Calculated properties

formula  method  remark  0 K thermochemical threshold energy [eV]
gas-phase dissociative electron attachment e⁻ + As(tBu)Cl2 → AsCl2⁻ + tBu  r²SCAN-D4//ωB97X-D3(BJ)  not checked against measurements; a ground state's spin is unsure  0.57
the gas-phase dissociative ionization e⁻ + BCl(OMe) → BCl⁺ + OCH3 + 2 e⁻  r²SCAN-D4//ωB97X-D3(BJ)  not checked against measurements  13.87